Simulation summary

Calculations on ordered In₀.₈Ga₀.₂P₀.₈As₀.₂ (space group I4̄m2) (at p = 0.5 GPa) with hybrid DFT (HSE06) yield a lowest zone-center optical phonon frequency (negative if imaginary) of 50.73 1/cm.